{"compound": "BiNi2AlO6", "space_group": "Pna21", "method": "r2SCAN+U+rVV10", "maximum atomic magnetic moment μ_max [μ_B]": 1.67, "saturation magnetisation μ_0M_s [T]": 0.00, "energy by which FM order is favored over the best competing order [meV per magnetic atom]": -30}
{"compound": "Cs33Ti9O34", "space_group": "R3", "method": "r2SCAN+U", "maximum atomic magnetic moment μ_max [μ_B]": 0.01}
{"compound": "MnFeHfN3", "space_group": "P3m1", "method": "r2SCAN", "maximum atomic magnetic moment μ_max [μ_B]": 3.36, "saturation magnetisation μ_0M_s [T]": 0.00, "energy by which FM order is favored over the best competing order [meV per magnetic atom]": -390}
{"compound": "FeHfNS2", "space_group": "P3m1", "method": "r2SCAN+rVV10", "maximum atomic magnetic moment μ_max [μ_B]": 3.13, "saturation magnetisation μ_0M_s [T]": 0.00, "energy by which FM order is favored over the best competing order [meV per magnetic atom]": -394}